Calculated properties

With G₀W₀@r2SCAN + r2SCAN relaxation energies, we obtain for interstitial P in MgO [Fm-3m] (remark: a lower state may be missing; the guest may have taken a host atom's site; the host's gap may be too narrow; not converged with the cell's size; not checked against measurements) a transition level above valence band (-1/-3) of 6.83 eV. With r2SCAN+rVV10, we obtain for Mn on W's site beside a vacancy of Se in free-standing monolayer 2H-WSe2 (remark: such values missed their lab check) a transition level above valence band (+1/0) of -0.05 eV, a transition level below conduction band (+1/0) of 1.75 eV, a transition level relative to the vacuum level (+1/0) of -5.39 eV, a transition level above valence band (0/-1) of 1.19 eV, a transition level below conduction band (0/-1) of 0.51 eV and a transition level relative to the vacuum level (0/-1) of -4.15 eV. Calculations on Mo on Ga's site in zinc-blende GaP [F-43m] with DD-RSH-CAM (remark: less sure for a partly filled d or f shell) yield a transition level above valence band (+1/0) of 1.03 eV, a transition level below conduction band (+1/0) of 1.29 eV, a transition level above valence band (0/-1) of 1.53 eV and a transition level below conduction band (0/-1) of 0.78 eV. Calculations on P at the O position (PO) in o-HfO2 [Pca21] (at the 4a Wyckoff position with 3 Hf + 1 O neighbours, average distance 2.21 Å) with r2SCAN with HSE06 band edges (remark: a charge may not be stable; the host's gap may be too narrow; this method missed its lab check) yield a transition level above valence band (+1/0) of 3.19 eV, a transition level below conduction band (+1/0) of 2.89 eV, a transition level above valence band (0/-1) of 3.27 eV and a transition level below conduction band (0/-1) of 2.82 eV. Calculations on a Fe interstitial (Fe_{i}) in alpha-quartz SiO2 (overall spin moment 3 μB when the defect charge is -1, 2 μB when it is -2, metastable arrangement when it is -2) with DD-r2SCAN yield a transition level above valence band (-1/-2) of 9.46 eV and a transition level below conduction band (-1/-2) of 1.12 eV. With dielectric-dependent range-separated hybrid r2SCAN, we obtain for free-standing 1T-ZrS2 monolayer with N at the S site (remark: depends on the cell's size; one charge is never the lowest in HSE06 (negative U); such values missed their lab check) a transition level above valence band (+1/0) of 0.72 eV, a transition level below conduction band (+1/0) of 2.14 eV and a transition level relative to the vacuum level (+1/0) of -6.79 eV. Calculations on an O interstitial (O_{i}) in zinc blende GaSb [F-43m] with DD-RSH-CAM (remark: an unsure finite-size correction; a lower state may be missing; spin-orbit coupling matters here, and is left out; a charge may not be stable; this method missed its lab check) yield a transition level above valence band (0/-2) of 1.00 eV and a transition level below conduction band (0/-2) of 0.01 eV. With dielectric-dependent range-separated hybrid r2SCAN, we obtain for N on Zr's site in free-standing monolayer ZrNCl (β) (remark: such values missed their lab check) a transition level above valence band (-1/-2) of 3.48 eV, a transition level below conduction band (-1/-2) of 0.40 eV, a transition level relative to the vacuum level (-1/-2) of -4.49 eV, a transition level above valence band (+1/-1) of 2.06 eV, a transition level below conduction band (+1/-1) of 1.82 eV and a transition level relative to the vacuum level (+1/-1) of -5.91 eV.